DFT results

Crystal  Symmetry  Theory  Remark  Calculated band gap [eV]
Ti3TaN2  Cmcm, orthorhombic  HSE06  -  0.0
Ag3Rh2IrS6  C2/m, monoclinic  r2SCAN  -  0.9
ordered AlAs0.25P0.75  Amm2, orthorhombic  HSE06  -  2.0
ErAgW2O8  C2/m, monoclinic  DD-r²SCANH  4f levels left out  5.2